First-principles data

HSE06 run on AgCaAs (space group P63mc, no. 186), cell parameters taken from CaAgSb finished: computed VBM–CBM gap = 0.26 eV
r2SCAN run on CaScZn4 (space group Pmmm), -2% biaxial strain in the (001) plane finished: longest Ca bond length in the first coordination shell = 3.271 Å, ε⊥ (normal to the (001) plane) = 1.163 %
PBEsol run on Al4NP3 (space group P-4m2, no. 115) finished: volume per atom = 17.3 Å^3/atom
vdW-DF run on PdY (space group Cmcm, no. 63), under uniaxial strain of +2.4% in the [010] direction finished: near-Fermi-level density of states (DOS, window half-width ≈ 0.2 eV) = 0.736 states/eV per atom, ⟨vF⟩ = 4.588 10⁵ m/s, uniaxial stress (tension positive) = 1.693 GPa
BLYP run on PtZrHfN (space group P-6m2, no. 187) finished: near-Fermi-level density of states (DOS, window half-width ≈ 0.2 eV) = 0.744 states/eV per atom
HSE06 run on CuAg2Nb (space group P4/mmm, no. 123) finished: wavenumber of the lowest-lying optical phonon at the Brillouin zone centre (negative if imaginary) = 96.08 1/cm
PET-MAD-S 1.6 (machine-learned potential) run on chalcopyrite AgGaSe2 (space group I-42d) finished: formation energy from the elements = -0.54 eV/atom; vs experimental value: formation enthalpy -239.4 kJ/mol (298 K, EMF)
evGW0@PBEsol run on AlLi2H5 (space group P4/mmm, no. 123) finished: computed direct gap Eg,dir = 4.358 eV
r2SCAN run on PtSi (space group P4/nmm, no. 129) finished: bulk modulus B0 = 195 GPa
WC run on wurtzite SiC finished: computed VBM–CBM gap = 2.17 eV; vs experimental value: band gap 3.2 eV (2H)
v2-sregTM run on AlCo2Sc (space group Fm-3m, no. 225), cell parameters taken from ScCo2Sn finished: magnetic moment per atom = 0.00 μ_B/atom
r2SCAN run on Al2Rh3La (space group P6/mmm, no. 191), cell parameters taken from LaAg3Al2 (remark: doubtful) finished: near-Fermi-level density of states (DOS, window half-width ≈ 0.2 eV) = 0.757 states/eV per atom